First-principles data

When the HfN₄Ti₅ (112̄) surface [C2/m] is calculated with r2SCAN+rVV10, the surface energy is 2.01 J m-2.

We ran r2SCAN+U on the Mg₂MnNb₂O₈ (201) surface [C2/c] and found that its surface energy is 1.14 J m-2.